{"formula": "AlCl₃ (aluminum chloride)", "sg": "#12", "case": "+2% (001) biaxial strain", "xc": "GW (G₀W₀@PBE)", "calculated minimum vertical band gap [eV]": 7.814}
{"formula": "GaIr₄Ta₂Sr₂", "sg": "#12", "xc": "GGA-PBE", "formation energy per atom [eV atom⁻¹]": -0.47}
{"formula": "NiAuSeTe", "sg": "#160", "case": "at a pressure of 12 GPa", "xc": "GGA-PBE", "average Fermi velocity [10⁵ m/s]": 6.497}
{"formula": "CuMg₂Ge", "sg": "#216", "xc": "PBE+D3", "D(E) averaged from about 0.2 eV below to about 0.2 eV above E_F [states/eV per atom]": 0.430, "average Fermi velocity [10⁵ m/s]": 9.123}
{"formula": "ordered Hf₀.₅Ti₀.₅O₂", "sg": "#166", "xc": "rVV10", "average electron effective mass [m₀]": 1.02}
{"formula": "Ga₂Na", "sg": "#139", "xc": "PW91", "D(E) averaged from about 0.2 eV below to about 0.2 eV above E_F [states/eV per atom]": 0.315, "average Fermi velocity [10⁵ m/s]": 9.567}
{"formula": "MoWSe6", "sg": "P4mm", "xc": "GGA-PBEsol", "formation energy per atom [eV atom⁻¹]": 0.20}
{"formula": "Sn₂Ag₃Ni₃", "sg": "#6", "case": "+2% (001) biaxial strain", "xc": "GGA-PBEsol", "cell volume per atom [Å³ per atom]": 15.6}
{"formula": "ordered MoS₁.₅Se₀.₅", "sg": "#187", "case": "P6̄m2-type order, 20% pairs of dissimilar atoms", "xc": "GFN1-xTB (tight binding)", "remark": "doubtful: it relaxed to a cell whose proportions differ from the given one's by over 8%", "cell volume per atom [Å³ per atom]": 18.5}
{"formula": "MnSrSO₂", "sg": "#123", "xc": "GGA-PBE", "net spin moment [μB/atom]": 0.00}
{"formula": "ordered Hg₀.₅Zn₀.₅O", "sg": "#156", "xc": "RPBE", "calculated E_g [eV]": 0.00}
{"formula": "w-BN", "sg": "P63mc", "case": "-2.4% biaxial strain in the (0001) plane", "xc": "PBE+D4", "lowest zone-center optical phonon frequency (negative if imaginary) [cm⁻¹]": 477.3}